decomposition of surface-bound Mo(CH$_2$CHCHCH$_2$)$_3$ to surface-bound Mo(CH$_2$CHCHCH$_2$)$_2$(CH$_2$CHCCH$_2$) and H on Mo(110) with 9.1 coadsorbed NH per nm², lateral cell area: 1.75 nm²
functional: harmonic transition-state theory on r2SCAN+rVV10//rev-vdW-DF2
remark: the same calculation in rev-vdW-DF2 missed its lab check on clean surfaces' barriers; an adsorbed state may be short-lived; the layer has a lower arrangement that the search missed; may be too fast, as any rise to the separated fragments isn't counted
log10 k$_f$(200 °C) in s⁻¹: 8.6
log10 k$_f$(300 °C) in s⁻¹: 9.4
log10 k$_f$(400 °C) in s⁻¹: 10.0

elementary step Rh(hfac)* → Rh* + hfac* on the Rh(100) surface, hfac: hexafluoroacetylacetonate
functional: harmonic transition-state theory on RPBE//rev-vdW-DF2
remark: a bond is so stretched that an adsorbate may be little more than its pieces
log10 k$_f$(200 °C) in s⁻¹: 8.2
log10 k$_f$(300 °C) in s⁻¹: 8.9
log10 k$_f$(400 °C) in s⁻¹: 9.4

decomposition of surface-bound Ru(CH$_2$CHCHCH$_2$)(CO)$_3$ to surface-bound Ru(CH$_2$CHCHCH)(CO)$_3$ and H on Ru(0001) with 7.5 coadsorbed CO per nm², lateral cell area: 1.59 nm²
functional: harmonic transition-state theory on rev-vdW-DF2
remark: this method missed its lab check on clean surfaces' barriers; may be too fast, as any rise to the separated fragments isn't counted
log10 k$_f$(200 °C) in s⁻¹: 5.8
log10 k$_f$(300 °C) in s⁻¹: 7.2
log10 k$_f$(400 °C) in s⁻¹: 8.1
log10(reaction probability per collision from the gas) at 300 °C, site blocking by the layer ignored: 0.0

reaction IrO(MeCp)* → IrO* + (MeCp)* on Ir(211)
functional: harmonic transition-state theory on rev-vdW-DF2
remark: this method missed its lab check on barriers; an adsorbate's ring lies on the surface, and has nearly left its metal
log10 k$_f$(200 °C) in s⁻¹: 11.2
log10 k$_f$(300 °C) in s⁻¹: 11.5
log10 k$_f$(400 °C) in s⁻¹: 11.7